{"formula": "monoclinic Mg₂Pd₃As₂", "sg": "No. 12", "xc": "DFT-PBEsol", "Debye temperature from elastic constants [K]": 270.1}
{"formula": "NP-LaPdSn", "xc": "DFT-r2SCAN", "Debye temperature from elastic constants [K]": 219.2}
{"formula": "orthorhombic Sr₂IrPtSn₄", "sg": "No. 38", "xc": "DFT-PBEsol", "Debye temperature from elastic constants [K]": 216.8}
{"formula": "hexagonal Y₃MnAl₃Ge₂", "sg": "No. 189", "xc": "DFT-r2SCAN", "remark": "doubtful", "Debye temperature from elastic constants [K]": 438.5}
{"formula": "monoclinic Sr₂BaCd₃Pb₂Te₈", "sg": "No. 12", "xc": "SevenNet-l3i5 (machine-learned potential)", "Debye temperature from elastic constants [K]": 136.3}
{"formula": "monoclinic Na₃LiH₄Se₄", "sg": "No. 3", "xc": "PET-OMAD-S (machine-learned potential)", "Debye temperature from elastic constants [K]": 128.0}
{"formula": "Sc2Co2Zn", "sg": "Immm", "xc": "DFT-PBEsol", "Debye temperature from elastic constants [K]": 353.1}
{"formula": "monoclinic Ba₃Ag₄Sn₂", "sg": "No. 12", "xc": "DFT-PBEsol", "Debye temperature from elastic constants [K]": 142.4}
{"formula": "Ga3AlN3As", "sg": "Pm", "xc": "DFT-r2SCAN", "Debye temperature from elastic constants [K]": 537.2}
{"formula": "monoclinic Mg₂Ge₂PSb₂As", "sg": "No. 5", "xc": "DFT-HSE06", "Debye temperature from elastic constants [K]": 277.2}
{"formula": "orthorhombic Ni₅PdSi₃", "sg": "No. 38", "xc": "MACE-MPA-0 (machine-learned potential)", "Debye temperature from elastic constants [K]": 409.0}
{"formula": "monoclinic Ba₄AgAuO₄F₂", "sg": "No. 12", "xc": "DFT-HSE06", "Debye temperature from elastic constants [K]": 175.5}
{"formula": "PtPdV6Ge4", "sg": "Pm", "xc": "PET-OMat-S (machine-learned potential)", "Debye temperature from elastic constants [K]": 333.3}
{"formula": "orthorhombic Pd₄Ag₃", "sg": "No. 71", "xc": "DFT-r2SCAN", "Debye temperature from elastic constants [K]": 274.2}
{"formula": "RbKN4", "sg": "C2/m", "xc": "DFT-PBEsol", "Debye temperature from elastic constants [K]": 249.4}
{"formula": "orthorhombic Cu₂ZnAl₂", "sg": "No. 59", "xc": "DFT-PBEsol", "Debye temperature from elastic constants [K]": 414.2}